Calculated properties

Crystal  Space group  Method  Electron effective mass [electron masses]  experiment
zinc-blende CdTe  F-43m  GLLB-SC  0.08  electron mass = 0.095 m_e